Simulation summary

At the r2SCAN+U level, FeMoNaO₅ [P3m1, trigonal] shows a bulk modulus of 71 GPa.